molybdenum diselenide in P6̄m2, temperature: 300, bands: hse06, doping: 19 by Boltzmann transport with scattering in proportion to the density of states (r2SCAN's bands fitted to HSE06's, with spin-orbit coupling) -> thermopower at n = 10¹⁹ cm⁻³ and T = 300 K with a scattering rate proportional to the density of states -269 μV K⁻¹, Seebeck coefficient at 300 K and a hole concentration of 10¹⁹ cm⁻³ (scattering rate proportional to the DOS) 231 μV K⁻¹
AuZnPS₄ in I4̄, temperature: 300, doping: 19 by scattering in proportion to the density of states in r2SCAN -> thermopower at n = 10¹⁹ cm⁻³ and T = 300 K with a scattering rate proportional to the density of states -112 μV K⁻¹, Seebeck coefficient at 300 K and a hole concentration of 10¹⁹ cm⁻³ (scattering rate proportional to the DOS) 334 μV K⁻¹
ZnB₂S₄ in I4̄, temperature: 300, doping: 19 by scattering in proportion to the density of states in r2SCAN -> thermopower at n = 10¹⁹ cm⁻³ and T = 300 K with a scattering rate proportional to the density of states -186 μV K⁻¹, Seebeck coefficient at 300 K and a hole concentration of 10¹⁹ cm⁻³ (scattering rate proportional to the DOS) 350 μV K⁻¹
Te₃S in P3₁21, temperature: 300, doping: 19 by scattering in proportion to the density of states in r2SCAN with spin-orbit coupling -> thermopower at n = 10¹⁹ cm⁻³ and T = 300 K with a scattering rate proportional to the density of states -256 μV K⁻¹, Seebeck coefficient at 300 K and a hole concentration of 10¹⁹ cm⁻³ (scattering rate proportional to the DOS) 357 μV K⁻¹
SrSiH₆ in R3̄m, temperature: 300, doping: 19 by scattering in proportion to the density of states in r2SCAN with spin-orbit coupling -> thermopower at n = 10¹⁹ cm⁻³ and T = 300 K with a scattering rate proportional to the density of states -138 μV K⁻¹, Seebeck coefficient at 300 K and a hole concentration of 10¹⁹ cm⁻³ (scattering rate proportional to the DOS) 481 μV K⁻¹
Zr2Se3S3 in Pm, temperature: 300, bands: hse06, doping: 19 by Boltzmann transport with scattering in proportion to the density of states (r2SCAN's bands fitted to HSE06's, without spin-orbit coupling) -> thermopower at n = 10¹⁹ cm⁻³ and T = 300 K with a scattering rate proportional to the density of states -269 μV K⁻¹, Seebeck coefficient at 300 K and a hole concentration of 10¹⁹ cm⁻³ (scattering rate proportional to the DOS) 226 μV K⁻¹
AlGeTe₃ in R3̄, temperature: 300, doping: 19 by scattering in proportion to the density of states in r2SCAN -> thermopower at n = 10¹⁹ cm⁻³ and T = 300 K with a scattering rate proportional to the density of states -261 μV K⁻¹, Seebeck coefficient at 300 K and a hole concentration of 10¹⁹ cm⁻³ (scattering rate proportional to the DOS) 356 μV K⁻¹